Simulation summary

According to GGA-PBEsol, polar Pca2₁ Hf$_{0.5}$Zr$_{0.5}$O$_{2}$ containing Er on 6.25% of cation sites together with compensating O-site vacancies on 1.56% of O sites ((111) thin film under +2% epitaxial strain, equal biaxial, one Hf$_{15}$Zr$_{15}$Er$_{2}$O$_{63}$ SQS supercell, single-domain, Cartesian 1 along the longest lattice vector of the polar cell, 3 along +P with fluorite as the zero of polarization) (remark: not checked against measurements) has a piezoelectric tensor element e33 of -1.21 C m⁻², a piezoelectric tensor element e31 of -2.02 C m⁻², a piezoelectric tensor element e32 of -1.76 C m⁻², a piezoelectric tensor element e15 of -0.31 C m⁻² and a piezoelectric tensor element e24 of 0.76 C m⁻².